{"formula": "double perovskite La2CuMnO6", "xc": "r²SCAN", "theoretical density [g/cc]": 6.97, "cohesive energy [eV atom⁻¹]": 5.90, "total density of states (TDOS) at EF [per eV per atom]": 0.03}
{"formula": "FeMoO(PO4)", "sg": "Pnma", "xc": "r2SCAN+U", "theoretical density [g/cc]": 4.54, "energy above the convex hull of competing phases [meV/atom]": 11}
{"formula": "titanium orthosilicate (TiSiO4)", "sg": "I-4", "xc": "r²SCAN", "theoretical density [g/cc]": 1.94, "energy above the convex hull of competing phases [meV/atom]": 85, "cohesive energy [eV atom⁻¹]": 6.54}
{"formula": "Li3MgTaO5", "sg": "P-1", "xc": "r²SCAN", "theoretical density [g/cc]": 5.50, "cohesive energy [eV atom⁻¹]": 5.62}